Computed values

* Cd3TeS2 (#43): derived from AMSET without the carriers' screening of phonons (r2SCAN's bands fitted to HSE06's, with spin-orbit coupling), and from the phonons' Boltzmann equation (r2SCAN+rVV10) ZT_max (n-type, T = 600 K, κph scaled from 300 K) 0.167
* Na3MoO3F3 (#146): an independent-particle absorption spectrum (r2SCAN, shifted to HSE06's gap) calculated blueshift of the optical absorption onset from the electronic band gap 0.16 eV, refractive-index anisotropy at 589 nm 0.203, real refractive index (589 nm) 1.72
* Sc3IrZn2(110) surface (#65): DFT (r2SCAN) E_vac − EF 3.3 eV
* Ag2CdSnTe4 (#82), temperature: 900, bands: hse06, carriers: electrons, doping: 19: perturbation theory (r2SCAN) ε∞ used in AMSET 11.2